Calculated properties

Eu2BiSb2 in Immm, at 0.5 gigapascals; DFT (PBEsol); magnetization M: 2.7 Bohr magnetons per atom
zinc antimonate (ZnSb2O6) in C2, at the lattice parameters of ZnV2O6; DFT (PBEsol) (remark: doubtful: the cells may differ in a second way, such as a distortion that only some of them made, so their differences needn't come from the stated change); median energy of optical transitions: 5.710 eV